Within ωB97M-V/SMD//B3LYP-D4, HCl attack on a Zr(OH)₃-OZr(OH)₃ cluster representing ZrO₂ with Zr–O bond rupture in aqueous medium (3 further explicit waters, etchant at 1 mol/L, its parts already together, a path on which the metal first binds the new group) (remark: this method missed its lab check; includes the metal's uptake of water; the metal may hold too few waters; forms with a further bridge, which can be much lower, were left out) is found to have a reactant-complex free energy at 25 °C, referenced to the free reactants of -104.7 kJ/mol, a ΔG_TS1 relative to the sum of the isolated reactants (Zr–Cl bond making, T = 25 °C) of -94.1 kJ/mol, a G_rel of the intermediate after coordination of a new non-water ligand to the metal and before bond cleavage (25 °C, reference: separated reactants) of -124.1 kJ/mol, a G_rel(TS2) at 25 °C (Zr–O bond rupture, isolated reactants = 0) of -73.7 kJ/mol and a Gibbs free energy change from the separated reactants to the product complex at 25 °C of -87.9 kJ/mol.

Within harmonic transition-state theory on RPBE//rev-vdW-DF2, the surface reaction SiFN(CH₃)₂_ads → N(CH₃)₂_ads + SiF_ads on tetragonal WSi₂(112), Si termination (remark: the surface itself rearranges) is found to have a log10 of the forward rate coefficient in s⁻¹ at 200 °C of 13.0, a log10 of the forward rate coefficient in s⁻¹ at 300 °C of 13.1, a log10 of the forward rate coefficient in s⁻¹ at 400 °C of 13.1 and a log10 of the reverse rate coefficient in s⁻¹ per surface site at 300 °C, for unit coverages of the reacting species of 9.2.

Within PBEsol, the band of the scissor of OH2 bonded to Zn (4 modes per cell) on hydroxylated (101̄0) facet of hexagonal wurtzite ZnO holding 3.0 H₂O molecules per nm² alongside 3.0 terminal and 3.0 bridging OH groups per nm² (1.3 nm² cell) (remark: not checked against measurements; rough, from few k-points) is found to have an IIR per cell (in-plane, x + y) of 190 km/mol.

Within harmonic transition-state theory on RPBE//rev-vdW-DF2, the loss of one H atom from adsorbed CH₃NCHO to the Cu(111) surface, leaving CH₃NCO* and H* is found to have a log10 of the forward rate coefficient in s⁻¹ at 200 °C of 0.0, a log10 of the forward rate coefficient in s⁻¹ at 300 °C of 2.4, a log10 of the forward rate coefficient in s⁻¹ at 400 °C of 4.0 and a log10 of the reverse rate coefficient in s⁻¹ per surface site at 300 °C, for unit coverages of the reacting species of 8.9.

the reaction Al(CH3)3* → Al(CH3)2* + CH3* on Al-terminated RuAl(100) precovered with 1.9 tmm per nm² (1.07 nm² cell, tmm: trimethylenemethane) was studied in rev-vdW-DF2 (remark: this method missed its lab check on clean surfaces' barriers), where its activation energy from the adsorbed reactant equals 1.08 eV, its transition-state level on the energy profile, with the gas-phase reactant as zero equals -0.43 eV and its ΔEa,app (covered − clean), with gas-phase reference states equals 0.11 eV.

dissociative electron capture by gaseous NiBr₂ to give NiBr⁻ and atomic bromine was studied in CCSD(T)//ωB97X-D3(BJ) (remark: not checked against measurements; a ground state's spin is unsure), where its thermodynamic energy threshold E_thr at 0 K equals 1.85 eV.

thermal ALD of Ru on the Ru(0001) surface from alternating pulses of [RuCl₂(CO)₃]2 and HCHO (doses: 10 Pa for 2 s then 100 Pa for 10 s, with 5 s purges) was studied in a mean-field microkinetic model on rev-vdW-DF2 (worse than guessing on published processes) (remark: this model missed its lab check; the model has no sink for the precursor's carbon, so any that stays limits growth; no growth of Ru; that may be false, as this functional puts deposition too far uphill), where its net Ru deposition per ALD cycle at 100 °C equals 0.00 atoms/nm².

Within r2SCAN, interstitial F in amorphous In-Ga oxide (In:Ga = 2:1) (charge -1, as a fluoride ion, with F bonded to In at 2.25 Å, In at 2.25 Å, In at 2.42 Å) (remark: a learned potential made the glass) is found to have a highest local vibrational mode frequency of the defect (harmonic, frozen host) of 328 cm^-1 and a QTAIM charge of that F atom of -0.80 e.

Within HSE06 + transition-state theory with a kT/h prefactor, an O vacancy near the interface of a HfO₂ and SiO₂ bilayer on Si(001), HfO₂ outermost (0.3 Å into the Si from interface 1, the upper (001) face of Si against SiO2, total charge 0, reaction: Si-Si + H2 → Si-H + H-Si) (remark: one path at one site in one model; not checked against measurements) is found to have a log₁₀ of the forward reaction rate (s⁻¹) including zero-point energy at 125 °C of -16.8, a log₁₀ of the forward reaction rate (s⁻¹) including zero-point energy at 400 °C of -4.4, a common logarithm of the zero-point-corrected back-reaction rate in s⁻¹ at 125 °C of -5.7 and a common logarithm of the zero-point-corrected back-reaction rate in s⁻¹ at 400 °C of 2.2.

Within r²SCAN ΔSCF on r²SCAN+rVV10 geometries, a surface Mo atom (bonded to H and 10 Mo, and to C of the adsorbate; 0.1 Å above the adsorbate-free surface's top heavy atom; one of 2 alike) beside the adsorbed product of the step Me* → CH2* + H* (earlier: Me is adsorbed alone) on pristine Mo(110) (coverage 0.89 per nm²) (remark: the product may have lower forms) is found to have a Mo 3d5/2 binding energy (referenced to the Fermi level, calibrated to one measured line) of 227.84 eV, a ΔEB(Mo 3d5/2) relative to the substrate line of -0.05 eV, an initial-state Mo 3d5/2 chemical shift referenced to the substrate signal of 0.09 eV and a final-state (screening) contribution to the Mo 3d5/2 binding energy shift from the substrate line of -0.14 eV.

A Cl atom (in Cl2Si; bonded to Si, and to Ir of the surface) of reacted Si2Cl6 (split into Cl2Si (on Ir), Cl3Si (on Ir) and Cl (on Ir)) on pristine Ir(111) (coverage 0.98 per nm²) was studied in RPBE ΔSCF on r²SCAN+rVV10 geometries (remark: its lab check passed, but had no case like this; other products may be lower), where its Cl 2p3/2 binding energy (referenced to the Fermi level, calibrated to one measured line) equals 198.78 eV.

An O atom (bonded to 2 Ga and 1 Zn; 3.58 Å from the defect) at interstitial H (charge -1; as H on metal; nearest metals Ga at 1.5 Å and In at 3.3 Å) in amorphous InGaZnO4 of low density (4.75 g/cm³) was studied in LAK on r²SCAN geometries (remark: such values missed their lab check; a learned potential made the glass; usually not the lowest form at this charge), where its ¹⁷O quadrupolar coupling constant C_Q equals 3.72 MHz.